DFT results

CaNbO3 (Pnma, orthorhombic), (1 0 0)-oriented surface, t_film = 11.3 Å by GGA-PBEsol => work function 2.92 eV
Y2AuCuSi2 (P-6m2, hexagonal), V_Cu^{0}, 24-site supercell by GGA-PBEsol => density of states within about 0.4 eV of the Fermi level 0.457 states/eV per atom
Ta5WRu4 (P4/mmm, tetragonal), (1 1 0)-oriented surface, t_film = 6.8 Å by GGA-PBEsol => surface energy 2.58 J/m2
Zr5Si3 (Fmmm), Hf substituting for Zr (14-fold site), 1 in 20 by HSE => substitution energy 0.21 eV
PdNi7 (R-3m, rhombohedral) by r²SCAN => volume 11.2 Å³/atom
CuAgB2Se4 (I-4, tetragonal) by HSE (remark: doubtful) => hole mass (harmonic mean over directions) 0.487 m_e
H3OBr (R3m, rhombohedral), two-dimensional (2D) nanosheet, 2-layer by r2SCAN+D3(BJ) => cleavage energy 0.22 J/m2
Zn2SnSiAs4 (I-42m, tetragonal), (1 0 0)-oriented surface, t_film = 11.4 Å by HSE => ionization potential 5.58 eV